Simulation summary

With DFT-HSE06, we obtain for K4CaUSi4O14 in P-4n2 a calculated VBM–CBM gap of 4.1 eV.
With DFT-HSE06, we obtain for RhPt6Cu in P4/mmm a calculated VBM–CBM gap of 0.0 eV.
With r2SCAN+rVV10, we obtain for C10H6F3N in P2_12_12_1 a calculated VBM–CBM gap of 2.9 eV.
Calculations on La3BeCrS7 in P6_3 with DFT-HSE06 yield a calculated VBM–CBM gap of 2.2 eV.
With DFT-r2SCAN, we obtain for Na2Se2O7 in P-1 a calculated VBM–CBM gap of 3.9 eV.
With r2SCAN+rVV10, we obtain for Rb3Tm3NpS8 in R-3m (remark: 4f levels left out) a calculated VBM–CBM gap of 1.4 eV.
Calculations on InPF6 in R-3m with DFT-r2SCAN yield a calculated VBM–CBM gap of 4.9 eV.
With DFT-HSE06, we obtain for Na3Al(BO3)2 in P-3m1 a calculated VBM–CBM gap of 4.6 eV.
Calculations on Li2CaHfF8 in I-4 with GW (G0W0 from r2SCAN) yield a calculated VBM–CBM gap of 12.0 eV.
With DFT-r2SCAN, we obtain for Sc3RhIn3Si2 in P-62m a calculated VBM–CBM gap of 0.0 eV.
With r2SCAN+rVV10, we obtain for RbK3Na2Br6 in C2/m a calculated VBM–CBM gap of 4.8 eV.
With DFT-HSE06, we obtain for Ag3SF in P2_1/c a calculated VBM–CBM gap of 0.9 eV.
With DFT-HSE06, we obtain for Rb2Ce2MnSe6 in C2/m a calculated VBM–CBM gap of 1.4 eV.
Calculations on K2Co3(P2O7)2·2H2O in P2_1/c with r2SCAN+U yield a calculated VBM–CBM gap of 3.6 eV.
Calculations on PbFePuO6 in P-31c with DFT-HSE06 yield a calculated VBM–CBM gap of 2.1 eV.
Calculations on Rb4PaF10 in C2/m with DFT-HSE06 yield a calculated VBM–CBM gap of 3.9 eV.